With DFT-r2SCAN, we obtain for AgCuPd2F8 (space group P-1) a magnetic polarization J of 0.15 T and a spin polarisation at the Fermi level of -100 %.
Calculations on SiY$_{3}$ (space group Pnma) with DFT-r2SCAN yield a magnetic polarization J of 0.11 T and a spin polarisation at the Fermi level of 19 %.
Calculations on GaIn$_{4}$La$_{15}$ (space group P4/mmm) with DFT-r2SCAN yield a magnetic polarization J of 0.066 T and a spin polarisation at the Fermi level of 13 %.
With DFT-r2SCAN, we obtain for Ir$_{4}$Ti$_{11}$Zn$_{9}$ (space group Cmmm) a magnetic polarization J of 0.091 T and a spin polarisation at the Fermi level of -1 %.
Calculations on Ba$_{9}$Bi$_{3}$N$_{2}$ (space group P$\bar{3}$m1) with r2SCAN+rVV10 yield a magnetic polarization J of 0.024 T and a spin polarisation at the Fermi level of 3 %.
Calculations on GdO$_{8}$P$_{2}$Rb$_{3}$ (space group P$\bar{3}$m1) with DFT-r2SCAN yield a magnetic polarization J of 0.35 T.
Calculations on V9O22 (space group P1) with r2SCAN+U yield a magnetic polarization J of 0.032 T.
Calculations on MoNiO$_{9}$P$_{2}$ (space group Pnma) with r2SCAN+U yield a magnetic polarization J of 0.14 T.
With DFT-r2SCAN, we obtain for CeP$_{4}$Pu$_{3}$ (space group Cmmm) a magnetic polarization J of 0.96 T and a spin polarisation at the Fermi level of 89 %.
Calculations on CuMgS$_{4}$Zn$_{2}$ (space group I$\bar{4}$2m) with DFT-r2SCAN yield a magnetic polarization J of 0.059 T and a spin polarisation at the Fermi level of -58 %.
With r2SCAN+rVV10, we obtain for MnTaTe4 (space group P2/m) a magnetic polarization J of 0.28 T and a spin polarisation at the Fermi level of 59 %.
With r2SCAN+U, we obtain for Cl$_{8}$HgNpTl$_{2}$ (space group P2/m) a magnetic polarization J of 0.086 T.
Calculations on BFeNi$_{2}$O$_{5}$ ludwigite with r2SCAN+U yield a magnetic polarization J of 0.41 T.
With r2SCAN+U, we obtain for F$_{7}$HgPu$_{2}$ (space group P$\bar{1}$) a magnetic polarization J of 0.54 T and a spin polarisation at the Fermi level of 100 %.
With DFT-r2SCAN, we obtain for Ta3Mn4Al (space group P4/mmm) a magnetic polarization J of 0.56 T and a spin polarisation at the Fermi level of -21 %.
With DFT-r2SCAN, we obtain for La5Pt2O12 (space group C2/m) a magnetic polarization J of 0.040 T and a spin polarisation at the Fermi level of -89 %.
With r2SCAN+U, we obtain for MoO$_{5}$Y$_{2}$ (space group Pnma) a magnetic polarization J of 0.26 T.
Calculations on Cl$_{6}$KPuSc (space group P$\bar{3}$1c) with r2SCAN+U yield a magnetic polarization J of 0.25 T.
Calculations on C₁₀H₈AgN₂O₁₀V₄ (space group #2) with r2SCAN+rVV10 yield a magnetic polarization J of 0.030 T and a spin polarisation at the Fermi level of 100 %.
With r2SCAN+U, we obtain for Cl$_{5}$LiRbU (space group C2/c) a magnetic polarization J of 0.13 T.
Calculations on Al$_{2}$MnNi$_{2}$Pt$_{2}$Ti (space group P$\bar{4}$m2) with DFT-r2SCAN yield a magnetic polarization J of 0.56 T and a spin polarisation at the Fermi level of 8 %.
With DFT-r2SCAN, we obtain for Fe$_{14}$IrV (space group Cmmm) a magnetic polarization J of 2.12 T and a spin polarisation at the Fermi level of -38 %.
With DFT-r2SCAN, we obtain for TiNiRuPt (space group Pmmm) a magnetic polarization J of 0.13 T and a spin polarisation at the Fermi level of -1 %.
With r2SCAN+U, we obtain for AmFe$_{4}$Gd$_{3}$O$_{12}$ (space group Pm) a magnetic polarization J of 0.050 T.
Calculations on LaSbY (space group I4/mmm) with r2SCAN+rVV10 yield a magnetic polarization J of 0.065 T and a spin polarisation at the Fermi level of -5 %.
With r2SCAN+U+rVV10, we obtain for MnO$_{15}$P$_{5}$ (space group P2$_{1}$/m) a magnetic polarization J of 0.17 T.
Calculations on FeGa$_{2}$Pd$_{8}$ (space group C2/m) with DFT-r2SCAN yield a magnetic polarization J of 0.28 T and a spin polarisation at the Fermi level of -30 %.
With DFT-r2SCAN, we obtain for Al$_{3}$Ir$_{2}$Y (space group P6/mmm) a magnetic polarization J of 0.060 T and a spin polarisation at the Fermi level of -21 %.
Calculations on Fe6RhPd12 (space group R-3) with DFT-r2SCAN yield a magnetic polarization J of 1.06 T and a spin polarisation at the Fermi level of -59 %.
Calculations on CoNi2Ir (space group I-4m2) with DFT-r2SCAN yield a magnetic polarization J of 1.11 T and a spin polarisation at the Fermi level of -47 %.
With r2SCAN+U, we obtain for Ca$_{7}$Mn$_{7}$O$_{21}$SrTi (space group P1) a magnetic polarization J of 0.50 T and a spin polarisation at the Fermi level of 100 %.
Calculations on CoGa$_{2}$Ni (space group P4/mmm) with DFT-r2SCAN yield a magnetic polarization J of 0.21 T and a spin polarisation at the Fermi level of 7 %.